DFT results

Crystal; Space group; System; Functional; Remark; Result
RhNi3; I4/mmm; at the lattice parameters of CoNi3; PBEsol; -; min. optical phonon freq. at Γ (imag. as negative) 216.2 cm-1
CoCuPd8; Cmmm; under 6 GPa pressure; vdW-DF; -; net magnetic moment μ 0.4 μ_B/atom
HfV4Se10; P-3m1; -; HSE06; -; max. atomic spin moment ms 1.338 Bohr magnetons
ZrPtSSe3; Pm; at the lattice parameters of TiPtSSe3; r2SCAN+D3(BJ); -; calculated band gap Eg 0.2 eV
In2Ga2AlAs5; I-4m2; -; PBEsol; -; calculated direct gap Eg,dir 0.245 eV
CsRb2TeF; P4/mmm; -; SevenNet-l3i5 (machine-learned potential); -; bulk elastic modulus 15 GPa
hexagonal diamond Si; P6_3/mmc; -1.5% (10-10) biaxial strain; PET-OMAD-S (machine-learned potential); -; "elastic strain energy 5.107 meV/atom; average in-plane normal stress (+ tensile, − compressive) -2.759 GPa"
MgHgZn2O4; Pmm2; -; r²SCAN; -; calculated direct gap Eg,dir 0.494 eV
Mg2MnHgTe4; P3m1; -; SevenNet-0+D3(BJ) (machine-learned potential); not the ground state; bulk elastic modulus 37 GPa
Ca4AuCu; I422; +1% (001) biaxial strain; r²SCAN; -; (001) out-of-plane strain -0.736 %
La2Al3Sn; Pmm2; -; PBEsol; -; bulk resistivity at room temperature 44 micro-ohm cm
LiSr2CuSb2; P-6m2; -; TPSSh; -; calculated band gap Eg 0.8 eV
CuAlTe2; I-42d; -2.4% biaxial strain in the (001) plane; HSE06; without LO-TO splitting; maximum zone-center phonon frequency (no LO-TO splitting) 338 cm-1
NaAuICl; R3m; -; PBEsol; -; εs 5
ZnAlInTiO6; R3; -; MACE-MPA-0 (machine-learned potential); -; "elastic stiffness constant C44 54.52 GPa; highest phonon frequency at q = 0 for the cell used in the calculation 671.8 cm-1; ΔE_mix vs. R3 ZnIn2TiO6 and R3 ZnAl2TiO6 21.94 meV/atom; VRH Poisson's ratio 0.304; polycrystalline longitudinal sound velocity 6.291 km/s; polycrystalline shear wave velocity 3.336 km/s"
InGaB2N4; Amm2; -; PBEsol; -; "mass density 5.921 g/cm³; mean nearest-neighbor separation 1.724 Å; unit-cell edge length a 2.867 Å; lattice parameter b 5.779 Å; c 8.875 Å; first-shell ⟨d⟩ at the N site 1.716 Å"